Relaxed structures from a DFT study of a Ge vacancy near the interface of SiO2 on Ge(001)

They can include metastable forms and reference structures, such as a clean host or a free molecule. Learned potentials proposed many of the starting structures, and made any amorphous part.

A periodic cell (Ge95H4O71Si30, charge -1, net moment 1 μB), relaxed in r2SCAN:
200
Lattice="11.3532 0 0 0 11.3532 0 -0.0758 -0.4005 28.642" pbc="T T T"
O 0.014 5.615 0.385
O 5.668 11.12 0.403
Ge 9.856 10.037 0.656
Ge 6.918 6.837 0.843
Ge 10.276 4.315 0.897
Ge 6.697 1.068 1.026
Ge 3.679 3.625 1.106
Ge 4.537 9.97 1.127
Ge 2.032 1.789 1.168
Ge 1.16 6.718 1.167
Ge 8.452 5.426 2.175
Ge 11.197 8.502 2.189
Ge 0.066 2.679 2.329
Ge 8.46 11.223 2.269
Ge 5.494 2.652 2.409
Ge 5.67 8.27 2.409
Ge 2.883 11.228 2.43
Ge 2.734 5.405 2.473
Ge 9.848 6.951 3.631
Ge 9.921 1.251 3.691
Ge 7.061 4.046 3.689
Ge 1.358 9.761 3.691
Ge 4.209 6.861 3.785
Ge 7.138 9.724 3.764
Ge 4.264 1.194 3.937
Ge 1.345 4.045 3.926
Ge 8.49 2.645 5.133
Ge 2.764 8.317 5.143
Ge 11.323 11.168 5.145
Ge 5.669 5.451 5.167
Ge 11.249 5.543 5.17
Ge 8.513 8.295 5.186
Ge 5.707 11.105 5.241
Ge 2.807 2.614 5.292
Ge 1.369 1.184 6.641
Ge 7.117 1.214 6.613
Ge 4.262 4.05 6.637
Ge 9.871 4.082 6.588
Ge 1.367 6.908 6.608
Ge 7.072 6.871 6.592
Ge 4.208 9.698 6.594
Ge 9.941 9.722 6.595
Ge 5.685 2.622 8.049
Ge 11.315 2.655 7.999
Ge 2.805 5.469 8.017
Ge 8.475 5.467 8.047
Ge 5.623 8.259 7.99
Ge 2.799 11.111 8.043
Ge 8.522 11.133 8.016
Ge -0.018 8.319 8.064
Ge 4.231 1.192 9.437
Ge 9.93 1.225 9.419
Ge 7.059 9.68 9.373
Ge 1.397 4.038 9.454
Ge 7.091 4.046 9.499
Ge 4.225 6.863 9.453
Ge 9.912 6.87 9.48
Ge 1.404 9.706 9.516
Ge 5.649 11.069 10.793
Ge -0.015 -0.15 10.867
Ge 2.829 2.618 10.879
Ge 8.54 2.603 10.883
Ge -0.003 5.444 10.911
Ge 5.627 5.45 10.893
Ge 2.827 8.244 10.915
Ge 8.45 8.298 10.852
Ge 7.084 1.115 12.177
Ge 9.876 9.767 12.206
Ge 1.445 1.191 12.338
Ge 4.292 3.971 12.335
Ge 7.038 6.883 12.311
Ge 4.25 9.695 12.285
Ge 9.978 3.992 12.362
Ge 1.448 6.796 12.384
Ge 5.633 2.367 13.639
Ge -0.034 8.383 13.562
Ge 2.929 -0.191 13.728
Ge 8.436 5.395 13.669
Ge 8.441 11.126 13.688
Ge 5.647 8.33 13.779
Ge 0.103 2.606 13.869
Ge 2.893 5.294 13.877
Ge 9.882 6.924 14.884
Ge 7.096 3.768 15.001
Ge 1.412 9.747 15.048
Ge 9.886 1.184 15.106
Ge 3.884 1.534 15.219
Ge 4.122 6.971 15.191
Ge 6.969 9.837 15.219
Ge 1.426 4.01 15.57
O 5.653 4.314 15.884
Ge 0.353 6.153 16.297
Ge 8.897 2.95 16.431
Ge 2.187 7.874 16.369
Ge 8.727 8.516 16.351
Ge 11.103 10.898 16.425
Ge 5.402 0.045 16.472
H 9.976 4.025 16.581
O 10.142 9.463 16.768
Ge 5.196 5.579 17.026
O 1.987 3.135 17.132
O 6.565 1.081 17.353
O 6.833 5.95 17.719
O 10.735 6.187 17.818
H 2.49 8.225 17.826
O 4.567 10.511 17.815
O 8.336 8.071 18.02
O -0.045 0.016 18.139
O 8.566 2.524 18.13
O 5.665 8.147 18.219
Si 7.103 1.994 18.564
Si 7.035 7.32 18.564
Si 2.165 3.612 18.673
O 1.417 5.024 18.801
O 6.16 3.268 18.859
Si 5.101 9.486 18.936
O 3.707 3.866 19.112
Si 0.077 5.809 19.22
O 8.843 10.754 19.166
Si 10.446 10.877 19.413
O 6.335 10.066 19.79
O 1.592 2.638 19.866
Si 5.11 3.872 19.897
O 7.141 1.184 19.962
O 0.631 7.108 19.982
O 3.933 9.052 19.958
O 10.899 9.451 20.013
O 10.399 4.95 20.114
Si 7.58 10.998 20.149
O 7.217 7.214 20.19
O 5.514 5.371 20.34
O 10.698 0.599 20.583
Si 0.359 8.405 20.88
O 9.349 2.763 21.22
O 7.999 4.953 21.243
Si 6.772 5.99 21.153
O 5.09 3.089 21.309
Si 9.491 4.367 21.31
Si 3.303 8.518 21.334
O 3.276 6.89 21.389
O 1.77 9.037 21.383
Si 1.601 3.009 21.457
O 1.664 4.648 21.544
O 7.958 10.726 21.694
Si 10.349 1.611 21.761
O 0.352 2.348 22.212
O 10.937 7.87 22.208
O 2.852 2.457 22.317
Si 2.589 5.749 22.315
Si 4.188 3.306 22.638
O 4.148 9.092 22.594
O 10.244 4.712 22.712
O 6.34 6.375 22.681
O 9.695 0.814 23.018
O 3.777 4.848 22.969
Si 8.221 0.146 23.089
O 7.158 1.347 23.303
O 4.834 0.166 23.444
O 1.651 6.537 23.374
Si 0.309 7.436 23.594
O 5.001 2.744 23.899
Si 4.361 10.041 23.884
Si 5.749 1.329 24.088
O 8.255 5.383 24.148
Si 9.847 5.197 24.197
Si 6.995 6.368 24.177
O 0.686 8.815 24.325
O 8.024 10.432 24.288
O 10.63 6.58 24.492
O 7.531 7.858 24.471
O 2.949 10.207 24.641
O 5.542 9.474 24.848
Si 7.145 9.31 25.055
O 10.156 4.154 25.4
O 6.094 5.833 25.437
Si 1.705 9.484 25.361
O 6.006 1.095 25.675
O 8.242 2.454 26.051
O 2.317 8.308 26.288
O 0.859 10.543 26.254
Si 9.152 3.689 26.591
O 7.58 9.345 26.625
Si 6.792 2.081 26.694
H 9.596 7.814 26.655
O 5.947 3.482 26.764
Si 6.492 5.013 26.805
O 8.123 4.92 26.952
Si 8.631 8.497 27.544
O 9.904 3.218 27.933
Si 2.49 8.286 27.89
Si 0.861 10.804 27.857
O 1.721 0.789 28.132
O 7.06 1.446 28.138
O 5.898 5.71 28.148
H 3.952 3.557 28.306
O 3.993 8.687 28.299
O 2.059 6.839 28.421
O 7.905 7.485 28.548
O 1.514 9.448 28.518
O 10.786 -0.389 28.591

A periodic cell (Ge95H4O71Si30, charge -1, net moment 1 μB), relaxed in r2SCAN:
200
Lattice="11.3532 0 0 0 11.3532 0 -0.0758 -0.4005 28.642" pbc="T T T"
O 0.011 5.614 0.386
O 5.665 11.12 0.403
Ge 9.858 10.027 0.669
Ge 6.923 6.835 0.846
Ge 10.286 4.309 0.915
Ge 6.707 1.062 1.017
Ge 3.678 3.622 1.096
Ge 4.541 9.966 1.128
Ge 2.032 1.786 1.169
Ge 1.161 6.715 1.165
Ge 8.465 5.437 2.177
Ge 11.205 8.5 2.193
Ge 0.073 2.677 2.342
Ge 8.464 11.225 2.273
Ge 5.502 2.657 2.392
Ge 5.677 8.268 2.41
Ge 2.887 11.228 2.428
Ge 2.736 5.402 2.466
Ge 9.854 6.956 3.636
Ge 9.919 1.255 3.693
Ge 7.061 4.059 3.68
Ge 1.36 9.767 3.69
Ge 4.206 6.863 3.777
Ge 7.139 9.727 3.764
Ge 4.269 1.202 3.926
Ge 1.353 4.049 3.928
Ge 8.485 2.652 5.124
Ge 2.764 8.32 5.135
Ge 11.321 11.172 5.142
Ge 5.667 5.459 5.161
Ge 11.252 5.547 5.169
Ge 8.514 8.301 5.186
Ge 5.706 11.111 5.236
Ge 2.812 2.618 5.289
Ge 1.364 1.191 6.634
Ge 7.115 1.221 6.606
Ge 4.27 4.053 6.63
Ge 9.864 4.086 6.578
Ge 1.368 6.915 6.601
Ge 7.06 6.888 6.589
Ge 4.202 9.704 6.585
Ge 9.939 9.728 6.592
Ge 5.683 2.62 8.048
Ge 11.305 2.659 7.99
Ge 2.815 5.478 7.998
Ge 8.456 5.468 8.027
Ge 5.62 8.285 7.995
Ge 2.792 11.114 8.031
Ge 8.519 11.142 8.009
Ge -0.021 8.323 8.055
Ge 4.225 1.183 9.43
Ge 9.918 1.231 9.418
Ge 1.406 4.043 9.419
Ge 4.22 6.877 9.444
Ge 9.889 6.874 9.445
Ge 7.048 9.719 9.386
Ge 7.085 4.05 9.493
Ge 1.395 9.718 9.506
Ge -0.016 5.444 10.844
Ge 8.437 8.304 10.823
Ge 5.642 11.106 10.837
Ge -0.027 -0.145 10.863
Ge 2.817 2.609 10.851
Ge 8.526 2.606 10.886
Ge 5.616 5.455 10.88
Ge 2.824 8.266 10.902
Ge 7.046 1.19 12.247
Ge 9.843 9.773 12.185
Ge 1.444 1.192 12.329
Ge 4.256 3.978 12.301
Ge 10.018 3.978 12.317
Ge 1.389 6.819 12.307
Ge 7.034 6.89 12.286
Ge 4.257 9.685 12.307
Ge 11.295 8.395 13.534
Ge 8.505 5.42 13.576
Ge 2.926 -0.179 13.728
Ge 5.605 2.49 13.736
Ge 8.398 11.112 13.678
Ge 2.771 5.28 13.754
Ge 5.629 8.284 13.798
Ge 0.098 2.589 13.873
Ge 9.879 6.926 14.864
Ge 7.132 3.966 14.99
Ge 1.377 9.762 15.017
Ge 9.856 1.148 15.078
Ge 3.96 6.937 15.079
Ge 6.945 9.816 15.226
Ge 3.872 1.529 15.26
Ge 1.41 4.026 15.567
Ge 0.33 6.157 16.291
Ge 2.127 7.896 16.344
Ge 8.686 8.47 16.347
Ge 8.877 2.933 16.352
Ge 11.053 10.852 16.395
Ge 5.382 0.016 16.492
H 9.986 3.975 16.524
O 4.604 6.062 16.481
O 10.121 9.399 16.748
Ge 5.801 4.838 16.87
O 2.022 3.207 17.135
O 6.489 1.057 17.433
O 10.729 6.108 17.817
H 2.532 8.215 17.778
O 4.528 10.417 17.768
O 6.907 5.745 17.96
O 8.31 7.944 17.988
O -0.033 -0.076 18.104
O 8.556 2.495 18.054
O 5.678 8.08 18.175
Si 7.145 1.942 18.605
Si 7.002 7.227 18.583
Si 2.256 3.689 18.67
O 1.476 5.078 18.848
Si 5.098 9.406 18.891
O 6.242 3.214 19.013
O 3.817 3.981 19.023
O 8.843 10.601 19.119
Si 0.106 5.832 19.225
Si 10.428 10.868 19.385
O 6.304 10.064 19.728
O 1.757 2.678 19.872
O 0.606 7.2 19.902
O 3.95 8.975 19.94
O 7.285 1.118 19.982
Si 5.131 3.871 19.952
Si 7.602 10.897 20.119
O 10.474 4.979 20.175
O 7.148 7.266 20.223
O 10.937 9.566 20.177
O 10.554 0.755 20.396
O 5.556 5.326 20.483
Si 0.391 8.422 20.913
Si 6.792 6.048 21.228
O 9.289 2.856 21.271
O 4.956 3.017 21.304
O 8.088 5.107 21.32
Si 3.343 8.482 21.34
Si 9.539 4.444 21.371
O 3.3 6.858 21.425
O 1.817 9.012 21.418
Si 1.625 3.013 21.466
O 1.693 4.65 21.579
Si 10.292 1.657 21.677
O 7.953 10.601 21.67
O 0.324 2.343 22.107
O 10.99 7.808 22.217
O 2.788 2.453 22.446
Si 2.618 5.732 22.369
O 4.203 9.071 22.582
Si 4.158 3.273 22.691
O 10.308 4.731 22.777
O 6.364 6.426 22.759
O 9.7 0.77 22.904
Si 8.238 0.085 23.026
O 3.799 4.826 23.028
O 7.178 1.292 23.241
O 4.847 0.152 23.43
O 1.69 6.52 23.436
Si 0.345 7.421 23.625
O 5.047 2.719 23.901
Si 4.398 10.022 23.874
Si 5.79 1.298 24.061
O 8.289 5.381 24.198
Si 7.031 6.373 24.245
Si 9.883 5.21 24.255
O 0.711 8.824 24.316
O 8.075 10.412 24.264
O 10.66 6.598 24.547
O 7.589 7.848 24.571
O 2.989 10.18 24.637
O 5.588 9.472 24.838
Si 7.189 9.326 25.071
Si 1.733 9.481 25.356
O 10.194 4.167 25.457
O 6.121 5.823 25.49
O 6.07 1.06 25.644
O 8.282 2.442 26.05
O 0.891 10.545 26.247
O 2.328 8.299 26.288
Si 9.178 3.672 26.623
O 7.619 9.426 26.64
Si 6.83 2.051 26.679
H 9.604 7.844 26.668
O 5.97 3.442 26.758
Si 6.507 4.975 26.842
O 8.137 4.886 27.002
Si 8.626 8.517 27.549
Si 2.495 8.28 27.89
Si 0.865 10.797 27.851
O 9.918 3.182 27.965
O 1.712 0.789 28.136
O 7.09 1.411 28.122
O 5.897 5.633 28.199
H 3.935 3.55 28.291
O 3.998 8.675 28.304
O 2.058 6.833 28.419
O 7.834 7.481 28.473
O 1.522 9.445 28.516
O 10.782 10.942 28.573

A periodic cell (Ge95H4O71Si30, charge -1, net moment 1 μB), relaxed in r2SCAN:
200
Lattice="11.3532 0 0 0 11.3532 0 -0.0758 -0.4005 28.642" pbc="T T T"
O 11.35 5.685 0.365
O 5.65 11.208 0.36
Ge 9.833 10.098 0.658
Ge 6.941 6.855 0.794
Ge 10.281 4.367 0.88
Ge 6.703 1.105 1.048
Ge 3.652 3.675 1.048
Ge 4.514 10.035 1.035
Ge 2.007 1.831 1.101
Ge 1.146 6.776 1.161
Ge 8.439 5.456 2.156
Ge 11.178 8.562 2.168
Ge 0.058 2.723 2.295
Ge 5.656 8.323 2.309
Ge 8.443 11.262 2.284
Ge 5.468 2.715 2.367
Ge 2.716 5.445 2.44
Ge 2.864 11.278 2.37
Ge 9.822 7.006 3.591
Ge 9.902 1.318 3.665
Ge 7.031 4.102 3.66
Ge 4.197 6.926 3.713
Ge 1.339 9.829 3.652
Ge 7.095 9.76 3.72
Ge 4.229 1.254 3.883
Ge 1.325 4.095 3.886
Ge 8.46 2.706 5.1
Ge 5.643 5.527 5.123
Ge 11.228 5.601 5.12
Ge 8.479 8.348 5.141
Ge 2.754 8.382 5.086
Ge 11.303 11.235 5.11
Ge 2.777 2.672 5.25
Ge 5.676 11.164 5.189
Ge 9.837 4.156 6.535
Ge 1.344 6.976 6.541
Ge 4.178 9.77 6.545
Ge 9.898 9.792 6.536
Ge 1.333 1.263 6.601
Ge 7.081 1.273 6.564
Ge 4.229 4.119 6.578
Ge 7.034 6.953 6.553
Ge 5.639 2.682 7.99
Ge 11.265 2.728 7.956
Ge 2.78 5.546 7.959
Ge 8.438 5.541 7.988
Ge 5.602 8.357 7.964
Ge 11.303 8.391 7.989
Ge 2.771 11.193 7.987
Ge 8.488 11.201 7.979
Ge 4.201 1.255 9.397
Ge 9.88 1.297 9.386
Ge 1.364 4.113 9.376
Ge 7.044 4.119 9.409
Ge 4.194 6.953 9.391
Ge 9.867 6.962 9.403
Ge 1.354 9.8 9.422
Ge 7.018 9.794 9.37
Ge 11.309 -0.083 10.831
Ge 2.766 2.677 10.81
Ge 8.447 2.673 10.822
Ge 5.602 5.517 10.822
Ge 11.311 5.535 10.807
Ge 2.807 8.391 10.814
Ge 8.426 8.387 10.817
Ge 5.613 11.182 10.834
Ge 4.243 4.04 12.217
Ge 9.909 4.075 12.206
Ge 1.378 6.983 12.199
Ge 6.996 6.969 12.243
Ge 9.811 9.881 12.191
Ge 1.444 1.216 12.306
Ge 6.958 1.328 12.251
Ge 4.133 9.835 12.286
Ge 11.31 8.505 13.541
Ge 2.822 5.49 13.578
Ge 8.434 5.474 13.575
Ge 8.356 -0.099 13.697
Ge -0.016 2.653 13.685
Ge 5.569 8.406 13.701
Ge 5.337 2.431 13.8
Ge 3.067 0.088 13.875
Ge 9.914 6.968 14.802
Ge 7.016 3.961 14.891
Ge 1.462 9.816 15.037
Ge 9.861 1.262 15.108
Ge 1.474 4.071 15.065
Ge 4.148 6.927 15.08
Ge 6.819 9.952 15.17
Ge 0.425 6.11 16.185
Ge 8.627 8.533 16.237
Ge 3.422 2.68 16.301
Ge 5.536 5.268 16.323
Ge 2.239 7.851 16.32
Ge 8.768 3.057 16.366
H 9.848 4.125 16.543
Ge 11.056 10.895 16.467
Ge 5.06 0.236 16.604
O 9.957 9.549 16.769
O 4.309 4.125 16.897
O 6.447 1.044 17.427
O 10.896 6.032 17.742
O 2.541 2.301 17.838
O 6.457 5.739 17.785
O 8.253 7.717 17.755
H 2.534 8.145 17.791
O 4.44 10.5 17.927
O 8.389 2.651 18.061
O 5.682 8.173 18.089
O 11.271 -0.02 18.189
Si 6.908 7.155 18.432
Si 7.035 1.964 18.613
O 1.315 4.505 18.718
Si 5.117 9.437 18.928
O 5.979 3.087 19.059
Si 2.277 3.266 19.091
Si 0.188 5.573 19.147
O 8.925 10.547 19.314
Si 10.527 10.732 19.497
O 3.601 3.94 19.701
O 6.36 10.048 19.741
O 0.834 6.871 19.88
O 11.072 9.26 19.892
O 7.317 1.122 19.962
O 7.232 7.098 20.045
O 4.072 8.845 20.003
O 10.434 4.89 20.093
Si 5.111 3.796 20.185
Si 7.621 10.912 20.188
O 1.622 2.413 20.309
O 5.591 5.281 20.514
O 10.794 0.394 20.733
Si 0.505 8.185 20.764
O 9.515 2.663 21.218
Si 6.891 5.956 21.15
Si 9.581 4.277 21.308
O 8.097 4.89 21.255
O 1.861 8.876 21.326
Si 3.399 8.382 21.376
O 3.36 6.76 21.51
O 5.162 3.02 21.611
O 1.673 4.543 21.833
O 7.863 10.645 21.763
Si 10.416 1.472 21.863
Si 1.622 2.896 21.853
O 11.058 7.674 22.091
O 0.358 2.172 22.528
Si 2.653 5.679 22.491
O 4.178 9.057 22.629
O 2.891 2.418 22.721
O 10.314 4.635 22.716
O 6.505 6.45 22.661
Si 4.249 3.271 22.923
Si 8.172 0.072 23.141
O 9.653 0.701 23.07
O 3.846 4.825 23.195
O 7.152 1.303 23.381
O 1.741 6.558 23.503
O 4.851 0.125 23.578
Si 0.351 7.404 23.559
Si 4.352 9.987 23.939
O 8.316 5.338 24.14
Si 5.787 1.264 24.236
O 5.064 2.702 24.177
Si 9.907 5.16 24.181
Si 7.067 6.334 24.185
O 0.624 8.843 24.233
O 7.969 10.373 24.352
O 10.654 6.566 24.452
O 7.567 7.803 24.606
O 2.917 10.162 24.647
O 5.505 9.375 24.914
Si 7.109 9.254 25.136
Si 1.623 9.48 25.315
O 10.228 4.141 25.401
O 6.127 5.729 25.385
O 6.108 0.992 25.808
O 8.31 2.436 26.058
O 0.791 10.557 26.206
O 2.175 8.286 26.262
Si 9.211 3.685 26.58
H 9.66 7.95 26.633
O 7.525 9.329 26.709
Si 6.891 2.047 26.758
O 6.02 3.431 26.837
Si 6.537 4.973 26.784
O 8.17 4.908 26.929
Si 8.658 8.519 27.559
Si 2.442 8.339 27.849
Si 0.808 10.842 27.806
O 9.96 3.233 27.93
O 1.68 0.824 28.071
O 5.934 5.738 28.088
O 7.226 1.463 28.211
O 3.947 8.816 28.176
H 3.926 3.627 28.253
O 2.103 6.9 28.46
O 8.045 7.399 28.527
O 1.456 9.49 28.483
O 10.744 -0.333 28.559

A periodic cell (Ge95H4O71Si30, charge -1, net moment 1 μB), relaxed in r2SCAN:
200
Lattice="11.3532 0 0 0 11.3532 0 -0.0758 -0.4005 28.642" pbc="T T T"
O 0.001 5.639 0.375
O 5.654 11.157 0.39
Ge 9.842 10.058 0.66
Ge 6.922 6.845 0.822
Ge 10.269 4.332 0.88
Ge 6.689 1.087 1.041
Ge 2.018 1.802 1.143
Ge 3.663 3.642 1.088
Ge 4.522 9.997 1.094
Ge 1.147 6.733 1.173
Ge 8.438 5.433 2.161
Ge 11.182 8.52 2.183
Ge 0.053 2.692 2.306
Ge 8.445 11.237 2.273
Ge 5.474 2.675 2.403
Ge 5.658 8.289 2.366
Ge 2.867 11.245 2.409
Ge 2.717 5.412 2.468
Ge 9.827 6.965 3.612
Ge 9.909 1.274 3.677
Ge 7.044 4.069 3.68
Ge 7.112 9.736 3.745
Ge 1.344 9.782 3.678
Ge 4.199 6.884 3.753
Ge 4.239 1.214 3.92
Ge 1.324 4.049 3.91
Ge 8.474 2.666 5.116
Ge 11.23 5.556 5.143
Ge 2.755 8.335 5.118
Ge 11.309 11.191 5.131
Ge 5.653 5.484 5.15
Ge 8.49 8.312 5.164
Ge 5.684 11.124 5.216
Ge 2.782 2.627 5.281
Ge 1.349 1.2 6.636
Ge 7.092 1.235 6.582
Ge 4.239 4.078 6.606
Ge 9.854 4.104 6.568
Ge 1.349 6.921 6.57
Ge 7.052 6.905 6.583
Ge 4.19 9.72 6.574
Ge 9.914 9.744 6.567
Ge 5.658 2.646 8.009
Ge 11.294 2.678 7.984
Ge 2.785 5.494 7.988
Ge 8.454 5.49 8.022
Ge 5.61 8.306 7.986
Ge 11.314 8.33 8.017
Ge 2.778 11.116 8.032
Ge 8.496 11.161 7.984
Ge 4.21 1.219 9.404
Ge 9.898 1.241 9.39
Ge 1.388 4.061 9.427
Ge 4.201 6.899 9.421
Ge 9.898 6.897 9.444
Ge 7.042 9.737 9.38
Ge 7.063 4.064 9.454
Ge 1.365 9.702 9.485
Ge 11.307 -0.147 10.823
Ge 8.522 2.646 10.839
Ge 5.61 5.484 10.838
Ge 8.452 8.338 10.822
Ge 5.627 11.146 10.806
Ge 2.792 2.606 10.851
Ge 11.312 5.447 10.869
Ge 2.79 8.249 10.902
Ge 7.093 1.186 12.193
Ge 7.027 6.921 12.246
Ge 4.204 9.745 12.248
Ge 9.854 9.801 12.21
Ge 1.294 1.273 12.3
Ge 10.003 3.949 12.317
Ge 4.226 4.04 12.262
Ge 1.386 6.797 12.364
Ge 8.494 5.44 13.54
Ge 5.718 2.606 13.605
Ge 11.316 8.412 13.573
Ge 2.736 11.15 13.637
Ge 8.441 -0.165 13.71
Ge 5.604 8.361 13.693
Ge 0.23 2.81 13.938
Ge 2.823 5.285 13.872
Ge 9.889 6.926 14.851
Ge 4.095 1.345 14.958
Ge 9.949 1.262 15.03
Ge 7.143 4.039 15.019
Ge 4.175 6.956 15.091
Ge 1.38 9.727 15.14
Ge 6.937 9.826 15.14
Ge 2.967 3.399 15.875
Ge 5.567 5.362 16.3
Ge 0.377 6.109 16.28
Ge 8.662 8.472 16.288
Ge 8.899 2.991 16.378
Ge 2.28 7.823 16.375
Ge 10.999 10.906 16.442
Ge 5.443 -0.005 16.515
H 9.986 4.064 16.55
O 4.301 4.198 16.763
O 9.967 9.518 16.81
O 6.578 1.067 17.344
O 2.117 2.817 17.368
O 6.442 5.779 17.805
O 10.805 6.312 17.823
O 8.185 7.797 17.842
H 2.595 8.171 17.831
O 4.525 10.554 17.84
O 8.496 2.619 18.082
O 5.583 8.176 18.138
O 11.244 0.01 18.153
Si 6.841 7.197 18.477
Si 7.093 1.991 18.569
O 1.334 4.867 18.74
Si 2.153 3.488 18.84
O 6.051 3.161 18.918
Si 5.068 9.483 18.932
Si 0.102 5.792 19.202
O 8.85 10.617 19.241
O 3.607 3.844 19.428
Si 10.449 10.817 19.45
O 6.312 10.062 19.765
O 7.227 1.153 19.942
O 1.494 2.558 20.011
Si 5.088 3.801 20.015
O 0.742 7.033 20.008
O 3.929 9.029 19.975
O 10.985 9.386 19.968
O 10.374 4.986 20.085
O 7.114 7.157 20.096
Si 7.574 10.952 20.171
O 5.496 5.293 20.442
O 10.68 0.524 20.642
Si 0.412 8.345 20.873
O 9.396 2.76 21.185
O 8.013 4.96 21.241
Si 6.765 5.974 21.151
Si 9.503 4.368 21.288
O 5.136 3.014 21.436
O 3.298 6.856 21.42
Si 3.324 8.483 21.361
O 1.792 9 21.424
Si 1.565 2.971 21.585
O 1.635 4.615 21.625
O 7.871 10.699 21.737
Si 10.334 1.582 21.789
O 10.949 7.823 22.182
O 0.323 2.287 22.334
O 2.841 2.437 22.412
Si 2.593 5.724 22.35
O 4.175 9.073 22.609
Si 4.187 3.276 22.722
O 10.252 4.702 22.695
O 6.375 6.421 22.673
O 9.628 0.808 23.03
O 3.781 4.829 23.011
Si 8.16 0.14 23.116
O 7.111 1.349 23.343
O 1.667 6.544 23.4
O 4.815 0.145 23.504
Si 0.306 7.42 23.588
Si 4.349 10.011 23.913
O 4.955 2.721 24.016
O 8.259 5.375 24.133
Si 5.72 1.311 24.156
Si 9.849 5.181 24.179
Si 7.008 6.372 24.174
O 0.641 8.815 24.312
O 7.981 10.434 24.326
O 10.629 6.563 24.485
O 7.543 7.852 24.512
O 2.923 10.166 24.643
O 5.518 9.435 24.887
Si 7.123 9.297 25.091
O 10.157 4.133 25.378
O 6.095 5.814 25.416
Si 1.662 9.469 25.355
O 6.008 1.063 25.737
O 8.244 2.443 26.054
O 0.829 10.541 26.245
O 2.252 8.285 26.289
Si 9.156 3.683 26.576
H 9.623 7.871 26.642
Si 6.803 2.077 26.721
O 7.555 9.337 26.662
O 5.955 3.476 26.781
Si 6.497 5.009 26.79
O 8.128 4.916 26.932
Si 8.642 8.504 27.55
Si 0.838 10.813 27.846
O 9.916 3.227 27.919
Si 2.468 8.301 27.884
O 1.706 0.796 28.111
O 5.904 5.73 28.121
O 7.099 1.474 28.174
H 3.942 3.583 28.291
O 3.971 8.743 28.25
O 2.084 6.857 28.456
O 7.968 7.441 28.54
O 1.484 9.457 28.514
O 10.768 -0.367 28.589
